Computed values

With hybrid DFT (HSE06), we obtain for orthorhombic CdPbTe2 in Pmc2_1 a calculated band gap of 1.42 eV.
Calculations on orthorhombic Cs3FrI4 in Cmmm with hybrid DFT (HSE06) yield a calculated band gap of 4.75 eV.
With hybrid DFT (HSE06), we obtain for L12 Pt3Ti (+2% [111] uniaxial strain) a calculated band gap of 0.00 eV.
With DFT-PBEsol, we obtain for Rb2Po in I4/mmm a calculated band gap of 1.46 eV.
With evGW0@r2SCAN, we obtain for SnSbO2I in I4mm a calculated band gap of 2.10 eV.
With DFT-PBEsol, we obtain for trigonal As2CaLuNi2 in P-3m1 a calculated band gap of 0.00 eV.
Calculations on monoclinic PS2 in C2 with HSE06+D3(BJ) yield a calculated band gap of 2.67 eV.
Calculations on orthorhombic BiInSb2Se6 in Imm2 with WC yield a calculated band gap of 0.00 eV.
With hybrid DFT (HSE06), we obtain for rhombohedral AlAs2Ga3P2 in R3m (biaxially strained by +1% in the (11-20) plane) a calculated band gap of 1.88 eV.
With hybrid DFT (HSE06), we obtain for WNb2C3 in Amm2 (on the lattice of WMo2C3) a calculated band gap of 0.00 eV.
Calculations on Ga2AlTe3 in C2/m with HSE06+D3(BJ) yield a calculated band gap of 1.90 eV.
Calculations on rhombohedral BaCdGaPd in R3m (-1% [0001] uniaxial strain) with vdW-DF3-opt2 yield a calculated band gap of 0.00 eV.
Calculations on Nb3CrC4 in Pm-3m (+2% biaxial strain in the (001) plane) with AM05 yield a calculated band gap of 0.00 eV.
With DD-RSH-CAM, we obtain for orthorhombic ordered Mg0.5Cd0.5Se in Pmc2_1 a calculated band gap of 3.19 eV.
Calculations on monoclinic selenium disulfide in C2 (+0.5% [010] uniaxial strain) with PBEsol+D3 yield a calculated band gap of 1.34 eV.
With HSEsol, we obtain for monoclinic Hg4Mg2S3Se3 in P2/m a calculated band gap of 0.00 eV.